Calculated properties

When a defect pair of a Ti-for-Al substitution and a H interstitial defect in AlN (charge -1, spin 1/2, about Cs symmetry, nucleus: Ti with 1 H at 1.73 Å and 4 N at 1.99 to 2.13 Å, part of the defect and with the most spin) is calculated with HSE06 (remark: transition-metal guests' couplings missed their lab check; much of the isotropic part may be the PAW potential's error; the orbital term is left out, and may be large), the smallest-magnitude principal value of the ⁴⁷Ti hyperfine tensor is 8.68 MHz, the ⁴⁷Ti hyperfine matrix eigenvalue with the second-largest absolute value is 38.5 MHz, the largest-magnitude principal value of the ⁴⁷Ti hyperfine tensor is 62.7 MHz and the core-polarization contribution to the ⁴⁷Ti isotropic hyperfine coupling is 54.1 MHz. When a vanadium-for-Ti substitution in rutile TiO2 (space group P42/mnm) (charge -1, spin 1, about D2h symmetry, nucleus: Ti with 6 O at 1.89 to 2.00 Å, 2.92 Å from the atom with the most spin, mean of 2 alike) is calculated with HSE06 (remark: hardly checked against measurements for such a metal), the smallest-magnitude principal value of the ⁴⁷Ti hyperfine tensor is -1.15 MHz, the ⁴⁷Ti hyperfine matrix eigenvalue with the second-largest absolute value is -1.20 MHz, the largest-magnitude principal value of the ⁴⁷Ti hyperfine tensor is -1.39 MHz and the core-polarization contribution to the ⁴⁷Ti isotropic hyperfine coupling is 0.42 MHz.